- LaY5Sc2O12 (space group P1), at 3 GPa: DFT-HSE06 theoretical band gap 6.1 eV